{"compound": "(100)-oriented tetragonal MnCoNi2 surface", "space_group": "I4/mmm", "system": "6.9 Å thick", "method": "DFT (PBEsol)", "mean nearest-neighbor separation [Å]": 2.420, "separation of the film's two opposite outermost atomic planes [Å]": 5.418, "closest atom–atom distance [Å]": 2.402}
{"compound": "(001)-oriented cubic Ti3Cu2O surface", "space_group": "P4_132", "system": "8.3 Å thick", "method": "r2SCAN meta-GGA", "mean nearest-neighbor separation [Å]": 2.142, "separation of the film's two opposite outermost atomic planes [Å]": 7.458, "closest atom–atom distance [Å]": 1.895}
{"compound": "SrAg3Ga2", "space_group": "C2/m", "system": "(110) surface, 12.4 Å film", "method": "r2SCAN meta-GGA", "mean nearest-neighbor separation [Å]": 2.690, "separation of the film's two opposite outermost atomic planes [Å]": 11.80, "closest atom–atom distance [Å]": 2.449}
{"compound": "(010)-oriented monoclinic Tl2Cu2ZrS4 surface", "space_group": "C2/m", "system": "3.7 Å thick", "method": "HSE06 hybrid DFT", "mean nearest-neighbor separation [Å]": 2.424, "separation of the film's two opposite outermost atomic planes [Å]": 3.330, "closest atom–atom distance [Å]": 2.243}
{"compound": "(11-20)-oriented rhombohedral ordered BaSe0.5Te0.5 surface", "space_group": "R-3m", "system": "14.3 Å thick", "method": "HSE06 hybrid DFT", "mean nearest-neighbor separation [Å]": 3.268, "separation of the film's two opposite outermost atomic planes [Å]": 12.30, "closest atom–atom distance [Å]": 3.175}
{"compound": "(001)-oriented orthorhombic Sr3SeTe2 surface", "space_group": "Immm", "system": "13.8 Å thick", "method": "HSE06 hybrid DFT", "mean nearest-neighbor separation [Å]": 3.187, "separation of the film's two opposite outermost atomic planes [Å]": 11.81, "closest atom–atom distance [Å]": 3.042}
{"compound": "(11-20)-oriented trigonal LiMnIrO6 surface", "space_group": "P312", "system": "5.0 Å thick", "method": "r2SCAN meta-GGA", "mean nearest-neighbor separation [Å]": 1.765, "separation of the film's two opposite outermost atomic planes [Å]": 5.999, "closest atom–atom distance [Å]": 1.623}
{"compound": "Co3Cu4", "space_group": "R3m", "system": "(11-20) surface, 3.7 Å film", "method": "r2SCAN meta-GGA", "mean nearest-neighbor separation [Å]": 2.364, "separation of the film's two opposite outermost atomic planes [Å]": 2.457, "closest atom–atom distance [Å]": 2.137}